First-principles data

[PBEsol] AgRbCsSb [Ama2], under biaxial strain of +3% in the (001) plane: ΔE vs. the undeformed cell = 7.458 meV/atom, mean in-plane stress (negative in compression) = 0.990 GPa
[HSE06] NaSrBa2 [Cmmm], at the lattice parameters of Ba2SrCa (remark: doubtful): ⟨v_F⟩ = 3.016 10⁵ m/s
[optB88-vdW] Hf2GaGe3 [R-3m]: density of states N(E) averaged over approximately E_F ± 0.2 eV = 0.692 states/eV per atom
[r2SCAN+D4] orthorhombic lanthanum indate [Pnma], -2.25% uniaxial deformation along [100], cell otherwise fixed: mean clamped-ion dielectric constant = 4.455, zero-frequency electronic refractive index (directional average) = 2.111